Computed values

In5AlAs2P4 (P1), (010) plane strained biaxially by +1%, remaining dimensions unchanged by HSE06 => CBM effective mass 0.09 m0
Sn2SeTe (Pmn21), +1.6% [100] uniaxial strain by GW (G0W0@HSE06) => computed band gap Eg 0.83 eV
fergusonite lutetium niobate by HISS => computed minimum vertical band gap 6.262 eV, orientationally averaged effective hole mass (harmonic average) 1.635 m0
Ga3AlP2As2 (Fmm2), +1% biaxial strain in the (100) plane by PBEsol+D3 => volume per atom 21.7 Å³ per atom